At the N12 level, Sb3Ga3N5As (space group P3m1, No. 156) (under biaxial strain of +0.5% in the (0001) plane) shows a density of states within about 0.4 eV of the Fermi energy of 0.239 states/eV per atom.
At the HSE06 level, Hf3Zr2MnGaSb2 (space group Amm2, No. 38) (non-spin-polarized) shows a density of states within about 0.4 eV of the Fermi energy of 0.439 states/eV per atom and a ΔE vs. FM start of 3373 meV per Mn atom.
At the r2SCAN level, Cu2GeTe3 (space group Cc, No. 9) shows a density of states within about 0.4 eV of the Fermi energy of 0.195 states/eV per atom and an energy difference ΔE with respect to the Imm2 ordered configuration of 2.253 meV atom⁻¹.
At the HSE06 level, Sc2HfZr3Zn6 (space group I4mm) (-1% biaxial strain in the (001) plane) shows a density of states within about 0.4 eV of the Fermi energy of 0.494 states/eV per atom.
At the r2SCAN level, MnBPb (space group P21/m) (spins up-down-up-down) shows a density of states within about 0.4 eV of the Fermi energy of 0.492 states/eV per atom and a highest spin moment of any atom of 3.512 μ_B.
At the r2SCAN level, La9Ir2Sn3 (space group P-3m1, No. 164) shows a density of states within about 0.4 eV of the Fermi energy of 0.943 states/eV per atom.
According to optB86b-vdW, CaCu2O3 (space group Pmmn, No. 59) (under biaxial strain of +0.5% in the (001) plane) has a density of states within about 0.4 eV of the Fermi energy of 0.290 states/eV per atom.
According to PBEsol, Ti3Co5Al4 (space group Pmm2, No. 25) has a density of states within about 0.4 eV of the Fermi energy of 0.725 states/eV per atom, a near-EF spin polarization of -8.10 % and a highest spin moment of any atom of 0.548 μ_B.
According to TASK, Pb2Ge3HgTe6 (space group C2/m, No. 12) has a density of states within about 0.4 eV of the Fermi energy of 0.263 states/eV per atom.
According to rev-vdW-DF2, Sn5S7 (space group P-3m1, No. 164) (under biaxial strain of +1.6% in the (0001) plane) has a density of states within about 0.4 eV of the Fermi energy of 0.414 states/eV per atom and a mean in-plane stress (negative in compression) of 1.079 GPa.
At the PBEsol level, Fe2NiB (space group I-4) (+0.5% uniaxial strain along [001]) shows a density of states within about 0.4 eV of the Fermi energy of 0.933 states/eV per atom, a near-EF spin polarization of -17.43 %, a highest spin moment of any atom of 1.869 μ_B, a strain energy Es of 0.280 meV atom⁻¹ and an axial stress under uniaxial loading (tensile positive) of 1.759 GPa.
According to r2SCAN+D3(BJ), Ti2Se3Te (space group P-6m2) (+1.2% uniaxial strain along [0001]) has a density of states within about 0.4 eV of the Fermi energy of 0.541 states/eV per atom, a strain energy Es of 0.210 meV atom⁻¹ and an axial stress under uniaxial loading (tensile positive) of 0.381 GPa.